Calculated properties

(2,4-dimethylpentadienyl)(ethylcyclopentadienyl)ruthenium adsorbed on a full inhibitor layer of aniline (bound by aniline → C6H6N* + ½ H2; 1.9 per nm²), less one molecule per cell, on bare Ru(0001) slab (1.57 nm² cell, gas at 10 Pa) was studied in transition-state theory on optB88-vdW//r²SCAN+rVV10 (remark: not checked against measurements; with estimated vibrations), where its log10 of the equilibrium site occupancy (fraction of sites) by the intact molecule at 250 °C, neglecting reactions equals -1.7.